First-principles data

Ba2AlNbO6 (Fm-3m), at 1.5 GPa | r²SCAN | theoretical smallest direct gap: 3.495 eV
rhombohedral Ga3Al3B2P8 (R3m, rhombohedral) | PET-MAD-S 1.6 (machine-learned potential) | elastic constant C44: 53.64 GPa | Poisson's ratio (Hill average): 0.236 | Vickers hardness (empirical estimate): 9.039 GPa | longitudinal speed of sound in a polycrystal: 7.358 km/s | transverse speed of sound in a polycrystal: 4.324 km/s | elastic Debye temperature: 543.1 K
Y2AgSi (Fm-3m) | MS-PBEl | density of states within about 0.2 eV of the Fermi level: 0.732 states/eV per atom | mean Fermi velocity: 3.173 10⁵ m/s
tetragonal CaAl2S4 (I422, tetragonal) | PBEsol | shear modulus (Hill average): 25.95 GPa | Young's modulus (Hill average): 65.06 GPa | elastic constant C11: 60.75 GPa | elastic constant C12: 31.52 GPa | elastic constant C13: 20.61 GPa
monoclinic VP4 (C2/c, monoclinic), -0.8% biaxial strain in the (100) plane | r²SCAN (remark: without LO-TO splitting) | top optical phonon: 503 cm⁻¹
RbBa2TaO5 (Immm), -0.8% biaxial strain in the (010) plane | PBEsol (remark: without LO-TO splitting) | top optical phonon: 676 cm⁻¹
tetragonal Mg4RhCu (I422, tetragonal) | PET-OMat-S (machine-learned potential) | energy of formation: -0.28 eV per atom
cubic In3AlN4 (P-43m, cubic) | HSE06 | theoretical smallest direct gap: 1.561 eV